Computed values

Sc2ZnAl in P4/mmm was studied in r2SCAN meta-GGA, where its average DOS within approximately ±0.2 eV of the Fermi level equals 0.566 states/eV per atom and its mean carrier speed at the Fermi energy equals 3.839 10⁵ m/s.
Within r2SCAN+D3(BJ)-ATM, Pt2AuZn3 in P4/mmm (at 4.5 GPa) is found to have an average DOS within approximately ±0.2 eV of the Fermi level of 0.245 states/eV per atom.
Hg₂SnGeAs₄ in No. 121 was studied in r2SCAN meta-GGA, where its average DOS within approximately ±0.2 eV of the Fermi level equals 0.095 states/eV per atom.
SrTiPt₂Sn in No. 119 was studied in GGA-PBEsol, where its average DOS within approximately ±0.2 eV of the Fermi level equals 0.723 states/eV per atom, its Voigt–Reuss–Hill shear modulus equals 31.09 GPa, its Hill-averaged Young's modulus equals 85.49 GPa, its second-order elastic constant C11 equals 137.8 GPa, its second-order elastic constant C12 equals 89.58 GPa and its second-order elastic constant C13 equals 100.5 GPa.
Within r2SCAN-L, B33 HfNi in Cmcm is found to have an average DOS within approximately ±0.2 eV of the Fermi level of 0.630 states/eV per atom and a mean carrier speed at the Fermi energy of 3.332 10⁵ m/s.
Within N12-SX, Ba2SnBiO6 in Fm-3m is found to have an average DOS within approximately ±0.2 eV of the Fermi level of 0.098 states/eV per atom.
Within vdW-DF3-opt1, palladium cobaltate (CoPdO₂) in No. 166 (on the lattice of RhPdO2) is found to have an average DOS within approximately ±0.2 eV of the Fermi level of 0.395 states/eV per atom and a mean carrier speed at the Fermi energy of 2.598 10⁵ m/s.
tungsten monohydride (WH) in No. 194 (-1.5% biaxial strain in the (0001) plane) was studied in HISS+SOC, where its average DOS within approximately ±0.2 eV of the Fermi level equals 0.222 states/eV per atom, its mean carrier speed at the Fermi energy equals 4.673 10⁵ m/s, its strain-induced change in total energy equals 8.082 meV atom⁻¹ and its ⟨σ_∥⟩ (tension positive) equals -10.43 GPa.
CaNi3Al2 in P6/mmm (at 8 GPa) was studied in r2SCAN meta-GGA (remark: doubtful), where its average DOS within approximately ±0.2 eV of the Fermi level equals 0.366 states/eV per atom.
In₃GaNAs₃ in No. 38 was studied in GGA-PBEsol, where its average DOS within approximately ±0.2 eV of the Fermi level equals 0.209 states/eV per atom.
Within TPSS, Ta₂CrIr in No. 123 (at 8 GPa) is found to have an average DOS within approximately ±0.2 eV of the Fermi level of 0.653 states/eV per atom and a mean carrier speed at the Fermi energy of 3.947 10⁵ m/s.
Ir7In in Fm-3m was studied in vdW-DF-cx, where its average DOS within approximately ±0.2 eV of the Fermi level equals 0.773 states/eV per atom.
Within LAK, AgAl3 in P2/c is found to have an average DOS within approximately ±0.2 eV of the Fermi level of 0.319 states/eV per atom.
FeSi in Pm-3m (-1% biaxial strain in the (111) plane) was studied in LAK, where its average DOS within approximately ±0.2 eV of the Fermi level equals 0.144 states/eV per atom, its strain-induced change in total energy equals 2.867 meV atom⁻¹ and its ⟨σ_∥⟩ (tension positive) equals -4.500 GPa.
VAs₄ in No. 15 was studied in DFT-LDA, where its average DOS within approximately ±0.2 eV of the Fermi level equals 0.481 states/eV per atom.
Within HSE06 hybrid DFT, InTiZnGa in Pmmm is found to have an average DOS within approximately ±0.2 eV of the Fermi level of 0.239 states/eV per atom, a mean carrier speed at the Fermi energy of 8.144 10⁵ m/s, a Voigt–Reuss–Hill shear modulus of 60.88 GPa, a Hill-averaged Young's modulus of 152.2 GPa, an isotropic Poisson ratio (VRH) of 0.250 and a longitudinal acoustic velocity (polycrystalline average) of 4.989 km s⁻¹.